Co at the coincidence interface of Ir(111) with O-terminated α-quartz SiO2(0001) (one solute atom per 0.83 nm², matched at 13:4 surface cells, rotated by 13.9°, SiO2 strained by -0.4% and -0.4%) was studied in GGA-PBEsol (remark: the same calculation in r2SCAN missed its lab check; an idealized interface, with no sites tried inside the SiO2; the partner has distorted; the fracture surfaces are metastable; the bare oxygen-rich face may have a lower form), where its ΔW_sep per solute atom (Rice-Wang), solute on the Ir fracture surface, negative for embrittlement equals -0.05 eV.
AlN (P63mc) (wurtzite structure, in tension along [2-1-10], other stresses relaxed) was studied in r2SCAN meta-GGA, where its transverse strain perpendicular to the loading direction and to [0001] at 15% tensile strain equals -5.2 %, its transverse strain perpendicular to the loading direction and to [0001] at 16.5% tensile strain equals -5.8 %, its transverse strain perpendicular to the loading direction and to [0001] at 17% tensile strain equals -6.1 %, its transverse strain perpendicular to the loading direction and to [0001] at 17.5% tensile strain equals -6.2 % and its transverse strain perpendicular to the loading direction and to [0001] at 17.8% tensile strain equals -6.0 %.
Within r²SCAN-D4//ωB97X-D3(BJ), the reaction GaH3(C2H4)(g) + e⁻ → GaH2(C2H4)(g) + H⁻(g) (remark: not checked against measurements) is found to have a thermochemical reaction threshold ΔE(0 K) of 2.10 eV.
Within optB86b-vdW on r²SCAN geometries, Ru migration by the vacancy mechanism in Ta2C (P-3m1) (on Ta's site, paired with a vacancy of Ta, rich limits set by the pure elements or spontaneous vacancies, ignoring other compounds) (remark: the same calculation in r2SCAN missed its lab check; a structure wasn't relaxed in its final electronic state; diffusion in real samples may be far faster) is found to have an activation energy of diffusion with equilibrium vacancies, Ta-rich of 7.90 eV and an activation energy of diffusion with equilibrium vacancies, C-rich of 6.90 eV.
Within RPBE//rev-vdW-DF2, scission of surface-bound SiFCH3 into surface-bound CH3 and SiF on the Ni/Si termination of NiSi(111) is found to have an Ea from the adsorbed reactant of 1.16 eV.
the O-site F dopant in amorphous InGaZnO (In/Ga/Zn = 1/4/1) (site mean) was studied in HISS (remark: a learned potential made the glass; not checked against measurements; some of its traps are shallow in r2SCAN, and may ionise in a larger cell), where its Ec − ε(+/-) equals -0.19 eV.
Within PBEsol with a finer k-mesh on r²SCAN+rVV10 geometries, a shorted MIM capacitor with a wurtzite AlN(0001) dielectric and Mo(110) electrodes (thickness 12 cation planes, bcc-Mo strained in plane to the ferroelectric, atomically sharp interfaces, monodomain) (remark: the same calculation in HSE06 missed its lab check) is found to have a Schottky barrier for electrons ΦBn (P away from the contact) of 1.92 eV, an n-type Schottky barrier with polarisation pointing towards the interface of 2.47 eV, a hole barrier Φh at the interface with negative bound polarization charge of 2.31 eV and an EF − EV at the interface that the polarisation points towards of 1.76 eV.
Within rev-vdW-DF2, the reaction CH3CC* → CH2CC* + H* on W(110) (remark: this method missed its lab check) is found to have an Ea from the adsorbed reactant of 0.71 eV.
Within r2SCAN meta-GGA, the Sigma 3 (77-5)/(-1 -1 11)[1-10] asymmetrical tilt GB in MgO with the NaCl structure (remark: a lower structure may exist) is found to have a largest cavity radius, center to nearest nucleus of 2.13 Å.
the polar Pca2₁ phase of ZrO2 with 3.12 cat.% Sc and F on 1.56% of anion sites (fully relaxed at zero stress, one Zr31ScO63F special quasirandom structure, uniform switching path that exchanges the polar and spacer layers) was studied in r2SCAN meta-GGA (remark: not checked against measurements), where its energy difference between the reversed and initial states at fixed dopant positions equals 16.0 meV per formula unit and its Psp (half the switching charge along c) equals 50.6 μC/cm2.
Within ωB97M-V//ωB97X-D3(BJ), the gas-phase dissociative ionization e⁻ + SnF(dmamp) → Sn(dmamp) + F⁺ + 2 e⁻ (dmamp: 1-dimethylamino-2-methyl-2-propoxo) (remark: not checked against measurements) is found to have a thermochemical reaction threshold ΔE(0 K) of 22.96 eV.
gaseous NbBr2 was studied in PBE0-D3(BJ), where its coordination bond length Nb-Br, central atom to ligand equals 2.436 Å, its IAO atomic charge at the Nb centre equals 0.72 e and its q_Bader(Nb), central atom equals 1.18 e.
The reaction Zn (adatom) + In (top layer) → Zn (top layer) + In (adatom) (an adatom's exchange into the top layer) on clean InN(11-20) (1.40 nm² cell) was studied in r²SCAN+rVV10 (remark: not checked against measurements), where its activation energy equals 1.21 eV and its reverse activation energy equals 1.64 eV.
The reaction SiPh(OMe)3 → C9H13O3Si* + H* (by C-H scission; SiPh(OMe)3 = trimethoxy(phenyl)silane) on bare Mo(110) slab (1.12 nm² supercell, gas pressure 10 Pa) was studied in transition-state theory on r²SCAN+rVV10 (remark: this method missed its lab check on sticking probabilities; crowded by its periodic images; with estimated vibrations), where its log10 of the net turnover frequency in s⁻¹ at 150 °C, neglecting competing reactions equals 3.0, its log10 of the net turnover frequency in s⁻¹ at 250 °C, neglecting competing reactions equals 4.1, its log10 of the net turnover frequency in s⁻¹ at 350 °C, neglecting competing reactions equals 4.2 and its log10 of the net turnover frequency in s⁻¹ at 450 °C, neglecting competing reactions equals 4.1.
the two-step Ru(C6H6)(1,3-CHD) → O2 dosing sequence for thermal atomic layer deposition of Ru on the (0001) face of Ru (doses: 10 Pa for 2 s then 100 Pa for 10 s, with 5 s purges, chd: 1,3-cyclohexadiene) was studied in a mean-field microkinetic model on rev-vdW-DF2 (worse than guessing on published processes) (remark: this model missed its lab check; depends on steps whose barriers are unknown; the model has no sink for the precursor's carbon, so any that stays limits growth; no sign that the precursor is stable; rests on which adsorbates are assumed to crowd each other; the precursor may go on decomposing, so the real window may end far lower; the film may be impure), where its maximum ALD window temperature in a 50–400 °C scan equals 400 °C.
Within harmonic transition-state theory on rev-vdW-DF2, the reaction SiCl3OC(CH3)(CHC(CH3)(O))* → acac* + SiCl3* on Ru/Si-terminated CsCl-type RuSi(110) (acac: acetylacetonate) (remark: this method missed its lab check on barriers; a lower, chelated state may have been missed; DFT didn't follow the whole path) is found to have a log10 of the forward rate coefficient in s⁻¹ at 200 °C of 5.5, a log10 of the forward rate coefficient in s⁻¹ at 300 °C of 6.7 and a log10 of the forward rate coefficient in s⁻¹ at 400 °C of 7.6.